DFT results

When the thermal ALD recipe for Ir on Ir(111) (Ir(Me-amd)(CO)2 pulse, purge, B2H6 pulse, purge) (doses: 10 Pa for 2 s then 100 Pa for 10 s, with 5 s purges, Me-amd: N,N'-dimethylacetamidinate) is calculated with a mean-field microkinetic model on r2SCAN+rVV10//rev-vdW-DF2 (worse than guessing on published processes) (remark: this model missed its lab check; the model has no sink for the precursor's carbon, so any that stays limits growth; saturation is unsure, as dense layers rebuild the surface; unlimited, CVD-like growth from an endless supply of gas, with solid B favoured), the net Ir growth per cycle (300 °C) is 1.4 atoms/nm².